Compound; Case; Functional; Remark; Smallest-magnitude principal value of the ²⁷Al hyperfine tensor [MHz]; Principal ²⁷Al hyperfine coupling of second-largest magnitude [MHz]; Largest-magnitude principal value of the ²⁷Al hyperfine tensor [MHz]
wurtzite AlN; complex of Ti incorporated on the Al sublattice and S incorporated on the N sublattice (Ti_Al–S_N), charge 0, spin 1, about C3v symmetry, nucleus: Al with 4 N at 1.89 to 1.93 Å, 4.35 Å from the atom with the most spin; HSE06; the isotropic part lacks core polarization; -2.20; -2.20; -2.31